Na3NiO3 (space group P-1); r²SCAN+U; formation energy: -1.37 eV per atom
tetragonal Mo1 Nb1 W6 (space group P4/mmm); r2SCAN meta-GGA; imaginary part of the interband dielectric function at 3 eV: 21; imaginary part of the interband dielectric function at 5 eV: 24
trigonal Mo1 O6 Ta2 (space group P-31m); r²SCAN+U; me*: 1.40 m_e
monoclinic Cs1 La1 Se4 Si1 (space group P21); r²SCAN+rVV10; energy above hull (E_hull): 0.0 meV/atom; cohesion energy: 4.49 eV per atom; ρ: 4.68 g/cc
K3PaNp2O9 (space group P-3m1); r2SCAN meta-GGA; minimum Np–O interatomic distance: 2.14 Å; minimum Pa–O interatomic distance: 2.17 Å; minimum K–O interatomic distance: 3.02 Å
triclinic C16H18N4Na2O12V2 (space group P-1); r²SCAN+rVV10; average net Bader charge per Na atom: 0.89 e; average net Bader charge per V atom: 2.24 e; average net Bader charge per C atom: 0.32 e; average net Bader charge per O atom: -1.14 e; average net Bader charge per N atom: -0.89 e; average net Bader charge per H atom: 0.32 e
tetragonal P2 Pd4 Sr1 (space group P42/mnm); r2SCAN meta-GGA; Sr 4d projected DOS at the Fermi level (states/eV per Sr atom): 0.33; Pd 4d projected DOS at the Fermi level (states/eV per Pd atom): 0.43; P 3p projected DOS at the Fermi level (states/eV per P atom): 0.59
monoclinic Mo1 Ta3 (space group P21/m); r2SCAN meta-GGA; minimum Ta–Mo interatomic distance: 2.70 Å
ScZrRu (space group C2/m); r2SCAN meta-GGA; real permittivity ε′ at 633 nm: 1.0; imaginary dielectric function ε2(633 nm): 20
tetragonal Cr1 Ni4 (space group I4/m); r2SCAN meta-GGA; formation energy: 0.04 eV per atom
orthorhombic In2 Pd5 Zn1 (space group Pbam); r2SCAN meta-GGA; average interband ε₂ between 800 and 2500 nm: 52
rhombohedral O21 Ru6 Sr7 (space group R3); r2SCAN meta-GGA; spin polarization P of the electric current: -100 %
tetragonal Cr3 Ge1 N1 (space group P-421m); r2SCAN meta-GGA; density of electronic states at εF: 0.47 per eV per atom
tetragonal As1 Ca1 F1 Rh1 (space group P4/nmm); r2SCAN meta-GGA; imaginary part of the interband dielectric function at 3 eV: 6.0; imaginary part of the interband dielectric function at 5 eV: 5.2
triclinic B1 Cu1 H1 O12 S3 (space group P-1); r²SCAN+U; number of electrons in occupied 3p states per S atom: 1.3; centre of gravity of the occupied S 3p states with respect to the top of the valence band: -6.65 eV; number of electrons in occupied 2p states per O atom: 4.8; centre of gravity of the occupied O 2p states with respect to the top of the valence band: -3.29 eV
Rh5Al6 (space group Immm); r2SCAN meta-GGA (remark: metallic, and in good metals electrons carry most of the heat); bulk/shear modulus ratio: 1.87; longitudinal sound velocity vL: 6.61 km s⁻¹; vt: 3.69 km s⁻¹; average sound velocity: 4.11 km s⁻¹; Debye temperature (ΘD): 507 K; κL,min: 1.3 W/m·K